Computed values

DFT (r2SCAN) gives Be on the Ga site (BeGa) in cubic gallium arsenide (defect charge -1, local symmetry Td) a mean distance from Be to 4 As neighbours (for the defect's Be, 64-site cell, one k-point) of 2.297 Å and a net spin moment of 0 μB. HSE06 at r²SCAN's lattice gives Be on the Al site (BeAl) in cubic aluminum arsenide (defect charge -1, local symmetry Td) a mean distance from Be to 4 As neighbours (for the defect's Be, 64-site cell, one k-point) of 2.306 Å.